Calculated properties

Ba₆Sb₂AsN (P2₁/c) by r2SCAN+rVV10 => electron mass (along b) 0.47 m_e, electron mass (at 6° from the normal to the ab plane) 0.92 m_e, electron mass (at 6° from a) 1.2 m_e
C₁₄H₁₂O₃ (P1̄) by r2SCAN+rVV10 => electron mass (at 3° from a) 1.7 m_e, electron mass (at 8° from the normal to the ac plane) 7.8 m_e, electron mass (at 3° from the normal to the ab plane) 33 m_e
K₂PmDySe₄ (P2/m) by r2SCAN+rVV10 => electron mass (along b) 0.47 m_e, electron mass (at 2° from a) 0.50 m_e, electron mass (at 2° from the normal to the ab plane) 0.76 m_e
Ca₂AgCoN₂ (Pmmm) by r2SCAN => electron mass (along b) 0.39 m_e, electron mass (along a) 0.60 m_e, electron mass (along c) 5.4 m_e
KY(CO₃)₂ (C2/c) by r2SCAN => electron mass (at 2° from the normal to the bc plane) 1.0 m_e, electron mass (along b) 1.1 m_e, electron mass (at 2° from c) 2.9 m_e
Ni₅Sb(PO₄)₆ (R3) by r2SCAN+U => electron mass (in the ab plane) 4.1 m_e
Ba₂AlGeP (P2₁/m) by r2SCAN+rVV10 => electron mass (along b) 0.34 m_e, electron mass (at 13° from [101]) 0.38 m_e, electron mass (along [10−1]) 1.9 m_e
Li₂NbO₃ (C2/m) by r2SCAN => electron mass (at 2° from [10−1]) 1.5 m_e, electron mass (at 2° from [101]) 2.3 m_e, electron mass (along b) 3.7 m_e
KBa₂MnCl₈ (P1̄) by r2SCAN+U+rVV10 => electron mass (at 18° from [1−1−1]) 14 m_e, electron mass (at 10° from [11−1]) 20 m_e, electron mass (at 13° from [101]) 34 m_e
RbNaTlBi (R3m) by r2SCAN+rVV10 => electron mass (in the ab plane) 0.29 m_e, electron mass (along c) 0.39 m_e
Li₅ScCl₈ (Cmmm) by r2SCAN => electron mass (along b) 4.1 m_e, electron mass (along a) 6.7 m_e
RbYBe₂F₈ (C2/m) by r2SCAN => electron mass (along b) 0.67 m_e, electron mass (at 17° from [101]) 0.72 m_e, electron mass (at 17° from [10−1]) 0.75 m_e